First-principles data

| formula | space group | theory | calculated band gap [eV] |
|---|---|---|---|
| SnThO₃ | #129 | r2SCAN+rVV10 | 2.2 |